Simulation summary

crystal	symmetry	system	functional	remark	me* [m₀]
monoclinic GaInBP3	Cm, no. 8	-	DFT-LDA	-	0.34
orthorhombic BiLa2SbO4Te2	Amm2, no. 38	-	TM	-	0.18
orthorhombic BaSeS	Cmcm, no. 63	-	rev-vdW-DF2	-	0.81
Al2Se3	Cmc21	-	r²SCAN+D3(BJ)	-	0.52
tetragonal MgCsP	P4/nmm, no. 129	-	TASK	-	0.44
hexagonal BiSrK	P63/mmc, no. 194	-	HSE06 hybrid DFT	doubtful: the gap is so narrow that the bands may be inverted	0.06
monoclinic KRbSb2S4	C2, no. 5	-	TASK	doubtful	0.98
orthorhombic Tl2Rb3CsCl10	Pmm2, no. 25	-	r2SCAN meta-GGA	-	0.65
orthorhombic Rb2TeSe2	Cmc21, no. 36	-	DFT-LDA	-	0.59
In2SeS	Pmn21	-	r2SCAN meta-GGA	-	0.32
monoclinic GaIn3Se3S	Pm, no. 6	two-dimensional (2D) nanosheet, N = 2 layers	DFT-LDA	-	0.15
monoclinic Pt2Sn3S10	C2/m, no. 12	two-dimensional (2D) nanosheet, N = 2 layers	HISS	doubtful	0.48
RbLiRhF6	P312	-	r²SCAN+rVV10	doubtful	7.04
rhombohedral Cr2SrKRbO8	R3m, no. 160	-	HSE06 hybrid DFT	-	2.61
YNbO4	P2/c	-	GGA-PBEsol	-	1.83
KIrS2	R-3m	-	r2SCAN meta-GGA	-	0.42
SrReO3	C2/m	-	GGA-PBEsol	-	1.79
In2AlPSb2	I-4m2	-	r2SCAN meta-GGA	-	0.06
cubic NiLuLiGe	F-43m, no. 216	-	r2SCAN meta-GGA	-	0.52
rhombohedral Zn2Cd3S2Se3	R3m, no. 160	-	r²SCAN+D3(BJ)	-	0.13
Cd2Zn3S3Se2	Imm2	-	WC	-	0.11
cubic ScNaCs2H6	Fm-3m, no. 225	-	LDA+SOC	-	0.85
monoclinic SnZnCs2TeSe3	Cm, no. 8	-	GAM	-	0.29
Rb2SrSn2Se4	C2/m	-	r²SCAN+D3(BJ)-ATM	-	0.34
tetragonal MnK2Cl4Br2	I4/mmm, no. 139	-	HISS	-	0.62
trigonal Ca6S2OCl6	P-31m, no. 162	-	GAM	-	0.87
hexagonal MoTe2 (molybdenum ditelluride)	P-6m2, no. 187	-	r²SCAN+rVV10	doubtful	0.60
CdI2-type SiS2	P-3m1	sheet, 3 layers	rMS-RPBEl	-	0.27
Al4InP2Sb3	Imm2	-	r2SCAN meta-GGA	-	0.40
rhombohedral BiInRbCsI6	R3, no. 146	-	GGA-PBEsol	-	0.18
W3Se2S3Te	Cm	-	GFN1-xTB (tight binding)	doubtful: it relaxed to a cell whose proportions differ from the given one's by over 8%	0.53
rhombohedral Bi2LiK2Rb3	R-3m, no. 166	-	TPSS	doubtful: the gap is so narrow that the bands may be inverted	0.09